thermal ALD of RuAl on Al/Ru-terminated RuAl(110) from Ru(chd)(CO)3, then Al(CH3)3, doses: 10 Pa for 2 s then 100 Pa for 10 s, with 5 s purges, chd: 1,3-cyclohexadiene; a mean-field microkinetic model on r2SCAN+rVV10//rev-vdW-DF2 (worse than guessing on published processes) (remark: this model missed its lab check; growth from the precursor alone may be false; the model has no sink for the precursor's carbon, so any that stays limits growth; the slab's lower magnetic state isn't used; no growth of RuAl, with solid C favoured; that may be false, as this functional puts deposition too far uphill); net Al loading per cycle at T = 400 °C 0.00 atoms/nm²; net Ru loading per cycle at T = 400 °C 0.00 atoms/nm²
thermal ALD of Ni2Al3 on Al-terminated Ni2Al3(10-11) from Ni(CO)4, then Al(N(CH3)2)3, then H2, doses: 10 Pa for 2 s then 100 Pa for 10 s then 100 Pa for 10 s, with 5 s purges; a mean-field microkinetic model on rev-vdW-DF2 (worse than guessing on published processes) (remark: this model missed its lab check; growth from the precursor alone may be false; the model has no sink for the precursor's carbon, so any that stays limits growth; unlimited, CVD-like growth from an endless supply of gas, off the film's composition, with solid C favoured); net Al loading per cycle at T = 100 °C 0.026 atoms/nm²; net Ni loading per cycle at T = 100 °C 4.7 atoms/nm²; net Al loading per cycle at T = 400 °C 160 atoms/nm²; net Ni loading per cycle at T = 400 °C 340 atoms/nm²
thermal ALD of CuAl on Al/Cu-terminated η2-CuAl(001) (axes b < c < a) from [CuI]3, then Al(CH3)3, doses: 10 Pa for 2 s then 100 Pa for 10 s, with 5 s purges; a mean-field microkinetic model on rev-vdW-DF2 (worse than guessing on published processes) (remark: this model missed its lab check; growth may be false or begin too cold, as the functionals may put it too far downhill; growth from the precursor alone may be false; saturation is unsure, as dense layers rebuild the surface; no growth of CuAl, with solid C favoured; not yet steady; a gap in growth may be false, as a full layer can jam in the model); net Al loading per cycle at T = 300 °C 0.015 atoms/nm²; net Cu loading per cycle at T = 300 °C 0.00 atoms/nm²
NiAl film grown by thermal ALD from sequential NiCl2 and Al(CH3)3 exposures, in that order, on Al/Ni-terminated NiAl(110), doses: 10 Pa for 2 s then 100 Pa for 10 s, with 5 s purges; a mean-field microkinetic model on optB88-vdW//rev-vdW-DF2 (worse than guessing on published processes) (remark: this model missed its lab check; growth may be false or begin too cold, as the functionals may put it too far downhill; growth from the precursor alone may be false; saturation is unsure, as dense layers rebuild the surface; self-limited growth, off the film's composition, with solid C favoured); net Al loading per cycle at T = 300 °C 0.0050 atoms/nm²